Computed values

Rh(cyclo-C(CH₂)CHCHCHCH)* → Rh* + cyclo-C(CH₂)CHCHCHCH* on Rh(111) / harmonic transition-state theory on RPBE//rev-vdW-DF2 (remark: the saddle has no imaginary mode on a rigid slab) / log10 of the forward rate constant in s⁻¹ (200 °C): 8.0 / log10 of the forward rate constant in s⁻¹ (300 °C): 8.9 / log10 of the forward rate constant in s⁻¹ (400 °C): 9.5 / log10 of the backward rate constant in s⁻¹ (300 °C, per site at unit coverages): 8.9
(2×1)-reconstructed Si₀.₅Ge₀.₅(100) with each dimer atom capped by a single H, O atom (in C2H5O; bonded to C, and to Si of the surface) of reacted MeCHO (turned into C2H5O (with H from the slab, on Si)), surface coverage 0.82 nm⁻² / r2SCAN ΔSCF on r2SCAN+rVV10 geometries (remark: one random arrangement of the alloy; other products may be lower) / core-level O 1s binding energy (from the vacuum level of the adsorbate-free surface, calibrated to one measured line): 536.22 eV
dissociative ionization of gaseous CH₂FCH₂ into CH₂FCH + H⁺ + 2 e⁻ by electron impact, parent molecule: 2-fluoroethyl radical / PBE0-D3(BJ)//ωB97X-D3(BJ) (remark: not checked against measurements; a ground state's spin is unsure) / thermochemical threshold energy at 0 K: 18.17 eV
Pd(110)/w-AlN(0001)/Pd(110) capacitor in short circuit, 8 cation planes thick, fcc Pd strained to fit the film, abrupt single-domain model, at the interface that the polarization points away from / r2SCAN+rVV10 (remark: not checked against measurements) / areal density of contacts from the film's N to the electrode's Pd: 12.0 per nm² / shortest length of contacts from the film's N to the electrode's Pd: 2.03 Å / mean length of contacts from the film's N to the electrode's Pd: 2.14 Å / areal density of contacts from the film's Al to the electrode's Pd: 19.2 per nm² / shortest length of contacts from the film's Al to the electrode's Pd: 2.58 Å / mean length of contacts from the film's Al to the electrode's Pd: 2.95 Å
La,Al-codoped m-HfO₂ (P21/c), 3.12% La and 3.12% Al per cation site, compensating V_O on 1.56% of O sites, 0 GPa, Hf₃₀LaAlO₆₃ quasirandom supercell, single configuration / DFT (LDA) (remark: not checked against measurements) / mean optical permittivity: 4.94
hydroxylated β-Ga2O3(010), with 5.8 terminal OH and 5.8 bridging OH per nm², after replacing 5.8 OH per nm² by Br, 1.37 nm² cell / HSE06//r2SCAN+rVV10 / highest occupied level of the slab's upper half (relative to vacuum): -7.57 eV / lowest unoccupied level of the slab's upper half (relative to vacuum): -4.19 eV
a-InGaZnO₄ (low density, 5.53 g/cc), In atom (with a share of the trapped electrons; neighbours O at 2.04, 2.10, 2.29 and 2.37 Å; nearest metal Ga at 2.59 Å; 1.54 Å from the defect) at an O vacancy (charge 0; the missing O was bonded to 3 In and 1 Ga; nearest metals In at 1.5 Å, Ga at 1.8 Å, In at 2.6 Å, In at 2.7 Å and Ga at 3.2 Å) / LAK ΔSCF on r2SCAN geometries (remark: not checked against measurements; a learned potential made the glass; includes a lasting rearrangement of the glass) / core-level In 3d binding-energy shift (relative to its element's mean in the defect-free film): 0.00 eV
MgCl₂(101̄4) facet, reaction Mg* + Cl* + Hhfac(g) → Mg(hfac)* + HCl(g) at a top Mg atom (originally bonded to 5 Cl), 1.56 nm^2 surface supercell / HSE06-D3(BJ)//r2SCAN+rVV10 (remark: not checked against measurements) / reaction energy of the ligand's uptake: 0.16 eV
GaN [P63mc], wurtzite structure, in shear on (11-22) along [-1-123], other stresses relaxed / DFT-r2SCAN / distance between the Ga-N neighbours that the load stretches most (at 0% shear strain): 1.955 Å / distance between the Ga-N neighbours that the load stretches most (at 1.4% shear strain): 1.959 Å / distance between the Ga-N neighbours that the load stretches most (at 3.5% shear strain): 1.965 Å / distance between the Ga-N neighbours that the load stretches most (at 7% shear strain): 1.975 Å / distance between the Ga-N neighbours that the load stretches most (at 10.5% shear strain): 1.986 Å / distance between the Ga-N neighbours that the load stretches most (at 14% shear strain): 1.998 Å
α-Al2O3 [R-3c], interstitial As, with the pure elements as reservoirs / rev-vdW-DF2 with HSE06 band edges (remark: a lower state may be missing; an unsure finite-size correction; not checked against measurements) / formation energy with Fermi level in mid gap: 10.08 eV / most stable charge with Fermi level in mid gap: 3 e
clean iridium (111) surface, reaction MoO2Cl2 → MoOCl2* + O* (dissociative adsorption), periodic surface cell, 1.02 nm² / RPBE//r2SCAN+rVV10 (remark: r2SCAN+rVV10 missed its lab check on barriers; a lower path may exist) / activation barrier (from the adsorbed state): 0.15 eV / transition-state energy (relative to the separated reactants): 0.83 eV / reverse barrier: 0.32 eV / overall barrier (largest rise from any state to a later one): 0.83 eV
a 4-atom Ag cluster on Ti(0001), lowest form found, unreacted with the surface / DFT-PBEsol (remark: the same calculation in r2SCAN+rVV10 missed its lab check; a larger cell may hold a lower, longer shape; the program warned about an electronic state; the slab's magnetism may be an artefact) / binding energy per atom against isolated adatoms (positive if bound): 0.08 eV / energy to detach one atom as an isolated adatom: 0.11 eV / energy per atom relative to the bulk metal: -0.28 eV / binding energy per atom against free atoms (positive if bound): 3.37 eV / energy to split into adsorbed clusters of 2 and 2 atoms: 0.16 eV
polar o-ZrO₂ (Pca2_1) with a cation sublattice that is 12.5% Mo and 6.25% vacant, the vacancies compensating the Mo, stress-free, one Zr₂₆Mo₄O₆₄ SQS, homogeneous ferroelectric reversal, oxygen shifting across the cation planes via the Pbcm phase / DFT-r2SCAN (remark: not checked against measurements) / switching barrier: 151.5 meV per formula unit / energy of the reversed state relative to the start, with the dopants left in place: -10.5 meV per formula unit / spontaneous polarization (half the charge switched along c): 84.0 μC/cm²
interfacial C at coincident Cu(001)/TiN(001), one solute atom per 0.83 nm², with TiN strained 1.5% and 1.5% to fit a 13:9 surface-cell match at 33.7° rotation / DFT-PBEsol (remark: the same calculation in r2SCAN missed its lab check; an idealized interface, with no sites tried inside the TiN) / Rice-Wang change in the work of separation per solute atom (negative if embrittling) (solute on the TiN fracture surface): 0.95 eV
W(110) (clean surface), reaction [CH3O3S]* + MoCl5 → Cl* + [CH3O3S]MoCl4* at a full inhibitor layer of methanesulfonic acid (bound by MeSO3H → CH3SO3* + ½ H2; 6.1 per nm²), less one molecule per cell,, simulation cell cross-section 1.48 nm² / r2SCAN+rVV10 (remark: the reference layer relaxed to a lower form) / reacting Mo-O distance at the transition state: 2.91 Å / reacting Mo-Cl distance at the transition state: 4.37 Å / reacting Cl-W distance at the transition state: 2.44 Å
diamond cubic elemental silicon, C in an interstitial position adjacent to a substitutional Sb dopant, charge 0, spin 1/2, about Cs symmetry, nucleus: Sb with 4 Si at 2.57 to 2.67 Å, part of the defect, 3.29 Å from the atom with the most spin / r2SCAN on HSE06 geometries / quadrupole coupling eQVzz/h of ¹²¹Sb: -87.3 MHz / net spin on the atom (in its Voronoi cell): 0.029 electrons
decomposition of surface-bound CHCO to surface-bound CHC and oxygen adatom on Mo(111) / rev-vdW-DF2 (remark: this method missed its lab check) / activation barrier from the adsorbed reactant: 0.76 eV
Co(0001) (clean surface), reaction [C5H7O2]* + CoCp2 → C5H5* + [C5H7O2]Co(C5H5)* (CoCp2 = bis(cyclopentadienyl)cobalt) at a full inhibitor layer of acetylacetone (enol) (bound by Hacac → C5H7O2* + ½ H2; 2.7 per nm²), 1.47 nm² supercell, gas pressure 10 Pa / transition-state theory on r2SCAN+rVV10 (remark: not checked against measurements; a structure isn't fully relaxed; from a constrained structure, not a true saddle; with estimated vibrations) / log10 of the prefactor of the reaction from the adsorbed state in s⁻¹ (250 °C): 11.2 / log10 of the rate constant of the reaction from the adsorbed state in s⁻¹ (250 °C): -19.0
monoclinic hafnium dioxide, Au in an interstitial position, charge +2, spin 1/2, about Ci symmetry, nucleus: Au with 4 O at 2.09 to 2.10 Å and 2 Hf at 2.61 Å, part of the defect and with the most spin / r2SCAN on HSE06 geometries (remark: this charge is never the stable one) / net spin on the atom (in its Voronoi cell): 0.434 electrons
Al₀.₆₇Sc₀.₃₃N, layered hexagonal, buckling suppressed by constraint, In dopant on 16.7% of cation sites, 0 GPa, Al₂₄Sc₁₆In₈N₄₈ quasirandom supercell, single configuration / r2SCAN+rVV10 / effective coordination number of Al: 4.3 / mean bond length of Al: 1.979 Å / effective coordination number of Sc: 4.8 / mean bond length of Sc: 2.128 Å / effective coordination number of In: 4.8 / mean bond length of In: 2.185 Å
layered Ruddlesden-Popper perovskite Ca₂HfO₄, (001) film at -2% biaxial strain, space group Pbca, the ideal Ruddlesden-Popper cell's axes a ≤ b, single domain at 0 K and fixed strain / DFT (LDA) (remark: not checked against measurements) / permittivity between fields of ±1 MV/cm (normal to the film): 15.3 / polarization induced by 1 MV/cm (normal to the film): 1.27 μC/cm² / energy density stored at 1 MV/cm (normal to the film): 0.63 J/cm³
Si adatom on IrSi(011) (MnP prototype, Si-terminated), ideal bulk truncation, energetically most favorable termination / PBEsol + transition-state theory with r2SCAN vibrations (remark: the same calculation in r2SCAN missed its lab check on pure metals' adatoms; the perfect crystal would probably distort at 0 K; the crystal distorts easily, so it may depend on the cell; may not be converged with the cell's size) / log10 of the surface mass-transport diffusivity δD in cm³/s at 100 °C (along [100], stoichiometric crystal): -39.2 / log10 of the surface mass-transport diffusivity δD in cm³/s at 300 °C (along [100], stoichiometric crystal): -28.9 / log10 of the surface mass-transport diffusivity δD in cm³/s at 400 °C (along [100], stoichiometric crystal): -26.1
the first transition state in the aqueous cleavage of the Si-N bond of Si(OH)3-NH2 (a cluster model of silicon nitride) by OH⁻, no further explicit waters, etchant at 1 mol/L, associative path; at this point: Si-O forms / B3LYP-D4/C-PCM / Si-N distance (bond to the leaving group): 1.898 Å / magnitude of the imaginary frequency: 178 cm-1 / Si-O distance (forming bond): 2.517 Å / angle between the forming bond and the bond to the leaving group: 159 degrees
gas-phase reaction MoCl4(thf)2 + H2 → MoHCl3(thf)2 + HCl, thf: tetrahydrofuran / transition-state theory on r2SCAN-D4//PBE0-D3(BJ) (remark: not checked against measurements; oxidative addition wasn't searched) / log10 of the rate per molecule in s⁻¹ under 100 Pa of the co-reactant (200 °C): -9.8 / log10 of the rate per molecule in s⁻¹ under 100 Pa of the co-reactant (300 °C): -7.4 / log10 of the rate per molecule in s⁻¹ under 100 Pa of the co-reactant (400 °C): -5.7
β-phase Si₃N₄(0001) with surface group densities of 6.0 nm⁻² (NH₂) and 6.0 nm⁻² (NH), reaction N-Hf(NEtMe)3* + NH3 + NH3 → N-Hf(NH2)(NEtMe)2* + HNEtMe + NH3 (co-reactant's ligand exchange; following N-H* + Hf(NEtMe)4 → N-Hf(NEtMe)3* + HNEtMe; the grafted Hf is bonded to one NH and one NH2 of the surface), periodic surface cell, 1.50 nm² / r2SCAN+rVV10 / lower bound on the transition state's imaginary frequency: 545 cm-1
AlN(101̄0) surface with one NH₂ bonded to each topmost Al atom and one H to each topmost N atom, reaction N-AlMeCl* + H → N-AlCl(CH2)* + H2 (hydrogen abstraction by a radical; following N-H* + AlMe2Cl → N-AlMeCl* + CH4; the grafted Al is bonded to one N and one NH2 of the surface), slab area 0.93 nm² per cell / r2SCAN+rVV10 (remark: charges from the smooth valence density) / Bader charge of the reacting C atom at the transition state: -0.73 e
bare (101̄0) surface of wurtzite ZnO, ligand transfer O* + CF4 → O-CF3* + F*, which hands F to a top Zn atom (originally bonded to 3 O), 1.34 nm^2 surface supercell / ωB97M-V//r2SCAN+rVV10 (remark: not checked against measurements) / adsorption energy before reaction (negative if bound): -0.31 eV / reaction energy (from the separated reactants to the product): -1.78 eV
ruthenium monoaluminide [Pm3̄m, no. 221], under [111] uniaxial tensile stress / DFT-r2SCAN (remark: run without spin, though a magnetic state lies lower at the highest stress; past the first instability in r2SCAN) / transverse strain (along [1-10], at 15% tensile strain): -3.6 % / transverse strain (along [1-10], at 17.5% tensile strain): -4.2 % / transverse strain (along [1-10], at 20% tensile strain): -4.9 % / transverse strain (along [1-10], at 22.5% tensile strain): -5.5 % / transverse strain (along [1-10], at 25% tensile strain): -6.0 % / transverse strain (along [1-10], at 27.5% tensile strain): -6.6 %
monoclinic ZrO2 [P21/c], N on O's site next to a vacancy of O, charge 0, spin 1/2, on the O site with 4 Zr at a mean 2.21 Å and the O site with 3 Zr at a mean 2.09 Å, about C1 symmetry, nucleus: Zr with 5 O at 2.09 to 2.18 Å and 1 N at 2.12 Å, 4.14 Å from the atom with the most spin / DD-PBE0 on HSE06 geometries (remark: not checked against measurements) / quadrupole coupling eQVzz/h of ⁹¹Zr: -63.7 MHz
5-fold site of α-AlF₃(011̄2), ligand transfer F* + Sn(acac)2 → acac* + SnF(acac), which hands acac to a top Al atom (originally bonded to 5 F), 1.92 nm^2 surface supercell / r2SCAN+rVV10 (remark: the saddle covers only a later part of the step; the saddle may be that of another motion) / zero-point correction to the activation barrier (from the start of the path): 0.00 eV / zero-point correction to the transition-state energy (relative to the separated reactants): 0.01 eV
the aqueous cleavage of the Si-O bond of SiF3-OH by OH⁻, 3 further explicit waters, etchant at 1 mol/L, associative path / ωB97M-V/SMD//B3LYP-D4 (remark: this method missed its lab check) / electronic energy of the reactant complex relative to the separated reactants: -118.0 kJ/mol / electronic energy of the first transition state relative to the separated reactants (Si-O forms and 2 H transfers): -66.8 kJ/mol / electronic energy of the first intermediate relative to the separated reactants (adduct): -158.3 kJ/mol / electronic energy of the second transition state relative to the separated reactants (Si-O forms): -121.5 kJ/mol / electronic energy of the second intermediate relative to the separated reactants (adduct): -126.1 kJ/mol / electronic energy of the third transition state relative to the separated reactants (2 H transfers): -74.2 kJ/mol
ZnO:Si (P6₃mc) with [Si] = 5.9×10²⁰ cm⁻³ (1.39% of Zn sites), periodic dopants in the neutral charge state, lattice vectors of the r2SCAN-relaxed undoped host, spin-orbit effects omitted / DFT-r2SCAN (remark: not checked against measurements) / number of free electrons per dopant: 2